Crystal	Symmetry	System	Functional	Result
WMo10	#12	(100) face, 14.3-Å-thick slab	r2SCAN	average nearest-neighbor distance ⟨dNN⟩ 2.670 Å; slab thickness d between the centres of the outermost atoms 13.63 Å; shortest interatomic distance d_min 2.569 Å
TiCo2Se3	#11	sheet, N = 2 layers	r2SCAN+rVV10	average nearest-neighbor distance ⟨dNN⟩ 2.398 Å; distance between the outermost atomic planes 9.733 Å; mean spacing of neighbouring layers 6.309 Å